## hafnium disulfide (HfS<sub>2</sub>), two-dimensional crystal
rev-vdW-DF2 results
ionization potential: 6.71 eV

## TaTi<sub>2</sub>O<sub>6</sub>(001) surface (#136), 4.5 Å thin film
r2SCAN results
ionization potential: 4.21 eV

## CsHg2GaSe4 (I222), (001) surface, 9.1 Å film
PBEsol results
ionization potential: 5.57 eV

## sodium tin bromide (Cmc21), 2D form, 2 monolayers
rVV10 results
ionization potential: 6.56 eV

## In<sub>2</sub>GeS(110) surface (#122), 6.3 Å thin film
r2SCAN results
ionization potential: 4.87 eV

## 2H-silicon(10-11) surface, H-capped slab of thickness 7.3 Å
TASK results
ionization potential: 4.88 eV

## AgSbS(100) surface (#62), 18.5 Å thin film
HSE12s+SOC results
ionization potential: 5.11 eV

## ZrO2 (Pca21), (110) surface, 3.6 Å film
HSE06 results
ionization potential: 6.76 eV

## ordered In<sub>0.5</sub>Ga<sub>0.5</sub>As(010) surface (#26), 7.2 Å thin film
r2SCAN results
ionization potential: 5.06 eV

## MgAg<sub>2</sub>GeTe<sub>4</sub>(100) surface (#121), 12.7 Å thin film
PBEsol results
ionization potential: 5.46 eV

## NaLaSe<sub>2</sub>(10-10) surface (#166), 12.5 Å thin film
sX-LDA results
ionization potential: 5.21 eV

## KZnSb(11-20) surface (#187), 6.7 Å thin film
r2SCAN+SOC results
ionization potential: 3.86 eV

## LiMgInO3 (Imm2), (010) surface, 10.7 Å film
MGGAC results
ionization potential: 5.82 eV

## Pb<sub>6</sub>S<sub>5</sub>Te(010) surface (#12), 12.8 Å thin film
sX-LDA results
ionization potential: 4.87 eV

## CuCdAlS<sub>3</sub>(010) surface (#8), 7.6 Å thin film
HISS results
ionization potential: 6.64 eV

## PbSnSSe(010) surface (#11), 4.2 Å thin film
PBEsol results
ionization potential: 4.72 eV

## laurionite-type SrHOI(010) surface, 8.4 Å thin film
r2SCAN+D3(BJ) results
ionization potential: 5.52 eV

## BaSrW2O8 (I-4m2), (100) surface, 7.8 Å film
HSE06 results
ionization potential: 8.29 eV

## radium oxide (RaO) (#194), (11-20) slab, 7.8 Å thin film
TASK results
ionization potential: 1.44 eV

## RbInP (C2/m), (010) surface, 10.4 Å film
PBEsol results
ionization potential: 2.80 eV

## ordered Cd<sub>0.6</sub>Zn<sub>0.4</sub>S<sub>0.4</sub>Se<sub>0.6</sub>(11-20) surface (#160), 4.1 Å thin film
PBEsol results
ionization potential: 5.88 eV

## MgCd<sub>2</sub>S<sub>3</sub>(100) surface (#36), 6.1 Å thin film
HSE06 results
ionization potential: 6.84 eV

## ordered Si<sub>0.5</sub>Ge<sub>0.5</sub>(001) surface (#91), H-capped slab of thickness 6.9 Å
HSE06 results
ionization potential: 5.79 eV

## ordered Ga<sub>0.5</sub>Al<sub>0.5</sub>P<sub>0.5</sub>Sb<sub>0.5</sub>(010) surface (#8), 10.2 Å thin film
PBEsol results
ionization potential: 4.85 eV

## Sr2PbO4-type manganese orthogermanate(010) surface, 4.6 Å thin film
r2SCAN+rVV10 results
remark: not the ground state
ionization potential: 3.93 eV

## RbKSb2S4 (C2), (100) surface, 15.2 Å film
TASK results
ionization potential: 4.66 eV

## Mo2SSe2Te (Cm), sheet, 3 layers
LDA results
remark: doubtful
ionization potential: 4.65 eV

## frankdicksonite (barium fluoride), (110) slab, 6.5 Å thin film
HISS+SOC results
ionization potential: 8.39 eV

## BeZn<sub>3</sub>Se<sub>4</sub>(11-20) surface (#160), 3.9 Å thin film
PBEsol results
ionization potential: 5.94 eV

## PbCdZn<sub>2</sub>Se<sub>4</sub>(100) surface (#82), 9.2 Å thin film
PBEsol results
ionization potential: 5.57 eV

## AgTlS(010) surface (#62), 8.7 Å thin film
MS0 results
ionization potential: 5.16 eV

## InAl<sub>2</sub>AsSb<sub>2</sub>(010) surface (#44), 6.5 Å thin film
TASK results
ionization potential: 5.35 eV